Calculated properties

Task: estimate the r2SCAN+rVV10 result for the reaction Ga(C2H5)3* → Ga(C2H5)3(g) at the added Ga atom (originally bonded to 6 F) on GaF3(01-12) with one added GaF3 unit (2.01 nm² cell) (remark: not checked against measurements; a state may be metastable).
Answer: desorption energy of the etch product 2.41 eV